DFT results

Compound & Space group & System & Functional & Remark & Result \\
\hline
the reaction HCl* → Cl* + H* on Si-terminated Mo3Si(110) precovered with 11.8 O per nm² & - & 1.35 nm² cell & harmonic transition-state theory on optB88-vdW//rev-vdW-DF2 & the same calculation in rev-vdW-DF2 missed its lab check on clean surfaces' barriers; the layer has a lower arrangement that the search missed; the surface itself rearranges & common logarithm of the reaction probability per surface collision from the gas phase at 300 °C, layer blocking not included -5.0 \\
NiSi & Pnma & dissolved Bi, rich limits set by the pure elements or spontaneous vacancies, ignoring other compounds & optB86b-vdW on r²SCAN geometries & the same calculation in r2SCAN missed its lab check & equilibrium activation energy for diffusion by the Si vacancy mechanism, relative to its most stable site (Ni-rich limit) 1.56 eV; equilibrium E$_a$ for Si-vacancy-assisted diffusion from the ground-state site, Si-rich 2.54 eV \\
near-interface As dangling bond in Al$_2$O$_3$/In$_{0.5}$Ga$_{0.5}$As(110) with two As-Ga back bonds and one As-In back bond & - & 1.0 Å into the In0.5Ga0.5As from interface 1, the upper (110) face of In0.5Ga0.5As against Al2O3, total charge 0, reaction: As• + H2O → As-OH + H & HSE06 & one path at one site in one model; the released atom ends up bonded, not free; an end point may not be fully relaxed; more than one step, with one saddle converged; the path dips below its start; not checked against measurements & activation energy of the forward reaction 1.57 eV \\
amorphous 3:1:1 indium-gallium-zinc oxide & - & O vacancy with one H 2.4 Å away (charge 0; as H on metal; the missing O was bonded to 3 In and 1 Ga; the metals nearest to the vacant site are Ga at 1.6 Å, In at 2.3 Å, In at 2.5 Å, In at 3.6 Å and Ga at 3.8 Å) & LAK on r²SCAN geometries & not checked against measurements; a learned potential made the glass; it may ionize in a larger cell; this form is never the stable one in HSE06 & standard deviation of the full EPR spectrum due to In, Ga and H hyperfine splittings 148.1 mT; standard deviation of the full EPR spectrum due to In, Ga and H hyperfine splittings excluding the largest-contributing nucleus 28.0 mT; participation ratio P of the spin distribution (~170-atom cell, whole cell = 1) 0.029 \\
cubic Ga$_3$AlP$_4$ & P$\bar{4}$3m & Ag substituting for Ga, ordered phase of the alloy & r2SCAN & this charge state isn't settled & silver Bader net charge at a total defect charge of 0 0.18 e \\
monoclinic ZrO$_2$ & P2$_1$/c & C–Ga complex ($\mathrm{C_{O}}$–$\mathrm{Ga_{Zr}}$), charge -3, on the O site with 4 Zr at 2.15 to 2.27 Å, atom: C with 1 Ga at 1.95 Å and 3 Zr at 2.18 to 2.21 Å, part of the defect & r2SCAN & - & QTAIM atomic charge of C in the ground state -1.71 e \\
periodic bulk crystal of ScF$_3$ & Pm-3m & etch reaction ScF3(s) + 2 iPrOH(g) → ScF(OiPr)2(g) + 2 HF(g) & ωB97M-V//r²SCAN+rVV10 & only r2SCAN+rVV10 has a lab check's verdict & ΔE$_{rxn}$ per atom removed (overall reaction) 4.77 eV \\
cubic AlAs & - & Si–vacancy complex ($\mathrm{Si_{Al}}$–$\mathrm{V_{Al}}$), Cs-symmetric defect, net charge -2 & RPBE at r²SCAN's lattice & - & average Si–As bond length (4 bonds of the defect Si, 64-site supercell, single k-point) 2.413 angstrom \\
a C vacancy near the interface of nitrided SiO2 on the polar faces of 4H-SiC & - & 3.8 Å into the 4H-SiC from interface 1, the Si face, (0001), of 4H-SiC against nitrided SiO2 & TASK & one site in one model; the same calculation in HSE06 missed its lab check & defect level (+2/+1) above E$_V$ of 4H-SiC 1.17 eV; defect level (+1/0) above E$_V$ of 4H-SiC 1.33 eV; defect level (0/-2) above E$_V$ of 4H-SiC 2.18 eV \\
amorphous In-Ga oxide (In:Ga = 1:2) & - & O atom (bonded to 1 In and 2 Ga; 2.50 Å from the defect) at an O vacancy (charge +2; the missing O was bonded to 3 Ga; nearest metals Ga at 1.8 Å, Ga at 2.1 Å, Ga at 2.8 Å, In at 3.1 Å and Ga at 3.5 Å) & r2SCAN & such values missed their lab check; a learned potential made the glass & oxygen-17 quadrupolar coupling C_Q 3.69 MHz; quadrupolar asymmetry 0.24 \\
SiO2 on Si(110) & - & interstitial O (charge 0; 2.0 Å into the Si from the interface; nearest its centre are O at 0.0 Å, Si at 1.6 Å and Si at 1.6 Å) in a stack & PBEsol on HSE06 geometries & atoms' shifts narrowly missed their lab check; one small model of the interface & defect-induced Si 2p BE shift without final-state effects (one atom 1.6 Å from the defect center, lower signed value of the 2 site types there) 0.10 eV; defect-induced ΔE$_B$(Si 2p) (initial state, one atom 1.6 Å from the defect center, higher of 2 distinct values there) 0.36 eV; defect-induced initial-state O 1s core-level shift for one atom 2.6 Å from the defect center 0.04 eV; defect-induced initial-state Si 2p core-level shift for one atom 2.9 Å from the defect center -0.11 eV; defect-induced initial-state Si 2p core-level shift for one atom 3.0 Å from the defect center -0.13 eV; defect-induced initial-state Si 2p core-level shift for one atom 3.1 Å from the defect center -0.19 eV \\
4H-SiC & P63mc & C on Si's site next to Cl on C's site, 4H polytype, charge 0, spin 1/2, on the hexagonal site of C and the quasi-cubic site of Si, about Cs symmetry, nucleus: C with 3 C at 1.60 to 1.61 Å, part of the defect, 4.25 Å from the atom with the most spin & DD-PBE0 on HSE06 geometries & - & isotropic HFCC for ¹³C 3.12 MHz; b(¹³C) (where A∥ = a + 2b) 0.15 MHz; spin-up minus spin-down electron count in the atom's Voronoi cell 0.001 electrons \\
GaN(10-10), with one OH on each top Ga and one H on each top N & - & recoil ejection of OH from the surface, kick along the outward normal to the group OH as a whole, which has 1 O-Ga bond to the surface and whose O lies 0.48 Å below the highest atom, 0.99 nm² cell at 0 K & RPBE on r²SCAN geometries & not checked against measurements & frozen-fragment dissociation energy for loss of neutral OH 4.53 eV \\
aqueous cleavage of the Si-O bond of Si(OH)$_2$-O in the ring Si(OH)$_2$O(SiH$_2$O)$_3$ (a cluster model of SiO$_2$) by H$_3$PO$_4$ with H$_3$O⁺ & - & associative route in 1 M pre-associated etchant with 3 extra explicit solvent waters, an alternative to the lowest-lying route located & ωB97M-V/C-PCM//B3LYP-D4 & this method missed its lab check & effective activation Gibbs energy at 25 °C (maximum rise above the lowest preceding minimum, reactants included) 84.6 kJ mol⁻¹ \\
α-AlF$_3$(01$\bar{1}$2), six-coordinated site & - & reaction AlH3* → Al vacancy + AlH3(g) at a top Al atom (originally bonded to 6 F), lateral cell area of 1.92 nm² & ωB97M-V//r²SCAN+rVV10 & not checked against measurements & desorption energy (E$_{des}$) of the etch product 4.23 eV \\
monoclinic HfO2 & P21/c & In on Hf's site next to interstitial H, net spin 1 μB at charge -1 and 0 μB at charge -2, in a metastable form at charge -2 & DD-r²SCAN & one charge is never the lowest (negative U); a lower electronic state was found; the pair isn't bound at some charges; the host also self-traps holes; such values missed their lab check & E$_{em}$ for hole capture at q = -2 (vertical, if radiative) 5.47 eV \\